An O atom (bonded to 1 In and 3 Zn at 2.02 to 2.36 Å) in amorphous In-Zn oxide (In:Zn = 1:3) (defect-free, quenched sample 7) was studied in DFT (r2SCAN) (remark: such values missed their lab check; a learned potential made the glass; the sign means little, as η is near 1), where its C_Q (e²qQ/h) of ¹⁷O equals 1.46 MHz and its quadrupolar asymmetry parameter η_Q equals 0.97.